{"formula": "V6Pd7Ga16", "sg": "Fm-3m", "xc": "PBE", "net magnetic moment μ [μ_B/atom]": 0.4}